| Formula | System | Theory | Shortest Cl-Ru distance [Å] | Bader charge of the Cl solute [e] | Expansion normal to the boundary, relative to the clean one [Å] |
|---|---|---|---|---|---|
| Cl solute at the (20-21)[1-210] STGB in hcp Ru | substituting for Ru, 1.39 solute atoms per nm² | r²SCAN | 2.28 | -0.50 | 0.01 |